{"formula": "V₂Bi₄O₁₁", "sg": "#2", "case": "neutral O self-interstitial (Oᵢ), 34 atoms per supercell", "xc": "HSE06 hybrid DFT", "largest shift of a host atom [Å]": 1.313}
{"formula": "SnAg₁₄Ge", "sg": "#38", "case": "neutral O interstitial (Oᵢ), 32 atoms per supercell", "xc": "r2SCAN meta-GGA", "largest shift of a host atom [Å]": 0.624}
{"formula": "Pt₆CaB₂", "sg": "#162", "case": "neutral Ca self-interstitial (Caᵢ), 27 atoms per supercell", "xc": "r2SCAN meta-GGA", "largest shift of a host atom [Å]": 0.518}
{"formula": "Al₇Cu", "sg": "#1", "case": "neutral C interstitial (Cᵢ), 32 atoms per supercell", "xc": "r2SCAN meta-GGA", "largest shift of a host atom [Å]": 0.113}
{"formula": "Fr2LuAgBr6", "sg": "Fm-3m", "case": "neutral H interstitial, 30-atom cell", "xc": "r2SCAN meta-GGA", "largest shift of a host atom [Å]": 0.122}
{"formula": "Ta5W", "sg": "Cmmm", "case": "neutral Ta vacancy (next to 12 Ta and 2 W), 24-atom cell", "xc": "r2SCAN meta-GGA", "largest shift of a host atom [Å]": 0.185}
{"formula": "InBa₂O₃Br", "sg": "#129", "case": "neutral O vacancy (VO) (next to 1 In), 28 atoms per supercell", "xc": "HSE06 hybrid DFT", "largest shift of a host atom [Å]": 0.363}
{"formula": "Pd₁₀CaBa", "sg": "#47", "case": "neutral Ba self-interstitial (Baᵢ), 24 atoms per supercell", "xc": "r2SCAN meta-GGA", "largest shift of a host atom [Å]": 0.765}
{"formula": "RhCuF₆", "sg": "#148", "case": "neutral H interstitial (Hᵢ), 32 atoms per supercell", "xc": "r2SCAN meta-GGA", "largest shift of a host atom [Å]": 0.268}
{"formula": "In₃Se₂S₂", "sg": "#160", "case": "neutral In self-interstitial (Inᵢ), 28 atoms per supercell", "xc": "r2SCAN meta-GGA", "largest shift of a host atom [Å]": 2.151}
{"formula": "NbFr₂F₆", "sg": "#164", "case": "neutral Nb self-interstitial (Nbᵢ), 27 atoms per supercell", "xc": "DFT (PBEsol)", "largest shift of a host atom [Å]": 0.479}
{"formula": "Pt₅SiBi", "sg": "#123", "case": "neutral Bi-on-Pt antisite defect (BiPt) (11-fold site), 28 atoms per supercell", "xc": "r2SCAN meta-GGA", "largest shift of a host atom [Å]": 0.343}
{"formula": "LaHfNO2", "sg": "I212121", "case": "neutral N vacancy, 30-atom cell", "xc": "r2SCAN meta-GGA", "largest shift of a host atom [Å]": 0.204}
{"formula": "PtCo₈", "sg": "#139", "case": "neutral H interstitial (Hᵢ), 27 atoms per supercell", "xc": "r2SCAN meta-GGA", "largest shift of a host atom [Å]": 0.047}
{"formula": "Ir2Cu3Al5", "sg": "C2/m", "case": "neutral Ir interstitial, 30-atom cell", "xc": "r2SCAN meta-GGA", "largest shift of a host atom [Å]": 0.200}
{"formula": "Ni₅Pt₃GeSi₃", "sg": "#6", "case": "neutral O interstitial (Oᵢ), 24 atoms per supercell", "xc": "r2SCAN meta-GGA", "largest shift of a host atom [Å]": 0.489}